Crystal	Case	Method	Remark	Result
the aqueous cleavage of the Si-N bond of Si(NH2)2(OH)-NHSiH3 (a cluster model of silicon nitride) by water (helped by H3PO4)	3 further explicit waters, etchant at 1 mol/L, associative path	LC-ωPBE-D3(BJ)/SMD//B3LYP-D4	this method missed its lab check; the vibrations don't confirm a saddle	G_rel of the 1st TS (forming Si–O bond, 25 °C, zero at separated reactants) 12.6 kJ mol⁻¹
breaking of the Ge-Si bond in a cluster model of SiGe, GeH₂(SiH₃)-SiH₃, on reaction with NH₂O⁻ in the aqueous phase	adduct-free direct pathway, 1 M etchant, 3 added explicit waters	r2SCAN-D4/SMD//B3LYP-D4	this method missed its lab check; no saddle was found, so a constrained structure stands in for it	ΔG‡ of the first step (concerted Ge–O formation and Ge–Si cleavage) measured from the separated reactants at 25 °C 119.2 kJ mol⁻¹